First-principles data

formula  symmetry  functional  permittivity at 633 nm (ε1)  permittivity at 633 nm (ε2)
tetragonal V2MoSn  P4/mmm, tetragonal  r2SCAN  11  30
orthorhombic Pd2PtAg5  Pbam, orthorhombic  r2SCAN  -7.0  14
Li4Ca5Pt4  I4/m  r2SCAN  -4.9  10
tetragonal LaRu2SiAs  I4mm, tetragonal  r2SCAN  9.0  13